Computed values

At the DFT-HSE06 level, the (Ge_Ga–V_Ga) defect complex in wurtzite gallium mononitride (#186) (charge 0, spin 1, about C1 symmetry, nucleus: N with 3 Ga at 1.92 to 1.93 Å, with the most spin) shows a ¹⁴N principal hyperfine coupling constant (smallest in magnitude) of -0.87 MHz, a principal component of A(¹⁴N) with the second-largest magnitude of -1.03 MHz, a largest-magnitude principal component of the nitrogen-14 hyperfine interaction of 56.8 MHz and a core contribution to A_iso(¹⁴N) of -19.6 MHz. According to DFT-HSE06, a V_B center in boron nitride (#216) (charge 0, spin 3/2, about Td symmetry, nucleus: N with 4 B at 1.56 to 1.58 Å, 2.45 Å from the atom with the most spin, mean of 12 alike) has a ¹⁴N principal hyperfine coupling constant (smallest in magnitude) of 1.41 MHz, a principal component of A(¹⁴N) with the second-largest magnitude of 1.42 MHz, a largest-magnitude principal component of the nitrogen-14 hyperfine interaction of 3.92 MHz and a core contribution to A_iso(¹⁴N) of -0.74 MHz. According to DFT-HSE06, B on Si's site next to C on Si's site in β-Si3N4 (P63/m) (charge 0, spin 1/2, about C1 symmetry, nucleus: N with 3 Si at 1.73 Å, 2.8 Å from the atom with the most spin) has a ¹⁴N principal hyperfine coupling constant (smallest in magnitude) of 0.20 MHz, a principal component of A(¹⁴N) with the second-largest magnitude of 0.23 MHz, a largest-magnitude principal component of the nitrogen-14 hyperfine interaction of 3.54 MHz and a core contribution to A_iso(¹⁴N) of -0.89 MHz. At the DFT-HSE06 level, the (Al_Ga–N_O) defect complex in indium gallium zinc oxide (#10) (Ga and Zn ordered in rows, charge +2, spin 1/2, on the O site with 2 Ga and 2 Zn at a mean 1.99 Å, about Cs symmetry, nucleus: N with 1 O at 1.37 Å, 1 Al at 1.85 Å and 2 Zn at 2.11 to 2.12 Å, part of the defect and with the most spin) shows a ¹⁴N principal hyperfine coupling constant (smallest in magnitude) of -9.57 MHz, a principal component of A(¹⁴N) with the second-largest magnitude of -11.0 MHz, a largest-magnitude principal component of the nitrogen-14 hyperfine interaction of 74.4 MHz and a core contribution to A_iso(¹⁴N) of -27.6 MHz. According to DFT-HSE06, the (Ga_Si–N_O) defect complex in quartz (silicon(IV) oxide) (#154) (charge +1, spin 1/2, about C1 symmetry, nucleus: N with 1 O at 1.33 Å, 1 Si at 1.82 Å and 1 Ga at 1.95 Å, part of the defect and with the most spin) has a ¹⁴N principal hyperfine coupling constant (smallest in magnitude) of 2.03 MHz, a principal component of A(¹⁴N) with the second-largest magnitude of 4.31 MHz, a largest-magnitude principal component of the nitrogen-14 hyperfine interaction of 110 MHz and a core contribution to A_iso(¹⁴N) of -35.5 MHz. According to DFT-HSE06, the (V_N–H_i) defect complex in w-aluminium nitride (charge -1, spin 1/2, about C1 symmetry, nucleus: N with 4 Al at 1.87 to 1.90 Å, 1.9 Å from the atom with the most spin) has a ¹⁴N principal hyperfine coupling constant (smallest in magnitude) of 23.1 MHz, a principal component of A(¹⁴N) with the second-largest magnitude of 23.4 MHz, a largest-magnitude principal component of the nitrogen-14 hyperfine interaction of 30.9 MHz and a core contribution to A_iso(¹⁴N) of -2.00 MHz. At the DFT-HSE06 level, a N_i center in 4H-carborundum (4H polytype, charge 0, spin 1/2, about Cs symmetry, nucleus: N with 1 C at 1.37 Å and 2 Si at 1.69 to 1.71 Å, part of the defect, 1.37 Å from the atom with the most spin) shows a ¹⁴N principal hyperfine coupling constant (smallest in magnitude) of -6.46 MHz, a principal component of A(¹⁴N) with the second-largest magnitude of -6.64 MHz, a largest-magnitude principal component of the nitrogen-14 hyperfine interaction of 6.79 MHz and a core contribution to A_iso(¹⁴N) of -3.48 MHz. At the DFT-HSE06 level, a N_O center in disilicon dinitride oxide (#36) (charge 0, spin 1/2, about Cs symmetry, nucleus: N with 3 Si at 1.72 to 1.73 Å, 2.76 Å from the atom with the most spin, mean of 2 alike) shows a ¹⁴N principal hyperfine coupling constant (smallest in magnitude) of -0.11 MHz, a principal component of A(¹⁴N) with the second-largest magnitude of -0.24 MHz, a largest-magnitude principal component of the nitrogen-14 hyperfine interaction of 5.15 MHz and a core contribution to A_iso(¹⁴N) of -1.60 MHz. According to DFT-HSE06, Al on Si's site next to N on Si's site in diamond cubic Si (Fd-3m) (charge -1, spin 1/2, about Cs symmetry, nucleus: N with 2 Si at 1.79 Å and 1 Al at 1.95 Å, part of the defect, 3.03 Å from the atom with the most spin) has a ¹⁴N principal hyperfine coupling constant (smallest in magnitude) of 34.4 MHz, a principal component of A(¹⁴N) with the second-largest magnitude of 34.4 MHz, a largest-magnitude principal component of the nitrogen-14 hyperfine interaction of 43.3 MHz and a core contribution to A_iso(¹⁴N) of -2.35 MHz. According to DFT-HSE06, a N_C center in diamond (carbon) (charge 0, spin 1/2, about C3v symmetry, nucleus: N with 3 C at 1.47 Å, part of the defect, 2.04 Å from the atom with the most spin) has a ¹⁴N principal hyperfine coupling constant (smallest in magnitude) of 71.4 MHz, a principal component of A(¹⁴N) with the second-largest magnitude of 71.4 MHz, a largest-magnitude principal component of the nitrogen-14 hyperfine interaction of 104 MHz and a core contribution to A_iso(¹⁴N) of -9.92 MHz. According to DFT-HSE06, the (Al_Hf–N_O) defect complex in monoclinic hafnium(IV) oxide (#14) (charge +3, spin 1/2, on the O site with 3 Hf at a mean 2.08 Å, about C1 symmetry, nucleus: N with 2 O at 1.30 to 1.35 Å, 1 Al at 1.92 Å and 1 Hf at 2.84 Å, part of the defect and with the most spin) has a ¹⁴N principal hyperfine coupling constant (smallest in magnitude) of 6.21 MHz, a principal component of A(¹⁴N) with the second-largest magnitude of 7.38 MHz, a largest-magnitude principal component of the nitrogen-14 hyperfine interaction of 110 MHz and a core contribution to A_iso(¹⁴N) of -33.7 MHz.